DFT results

Crystal, Symmetry, Functional, Formation energy [eV per atom]
tetragonal UFe2Si2, I4/mmm, PET-OMat-S (machine-learned potential), -0.54